First-principles data

formula  case  theory  Mo 4d contribution to the hole orbital after ionisation without geometry relaxation [%]  C 2p contribution to the hole orbital after ionisation without geometry relaxation [%]  F 2p contribution to the hole orbital after ionisation without geometry relaxation [%]  hole-orbital RMS radius (vertical ionisation) [Å]
gaseous MoCp2F2  name: bis(cyclopentadienyl)difluoromolybdenum  ωB97M-V//ωB97X-D3(BJ)  68  16  12  1.6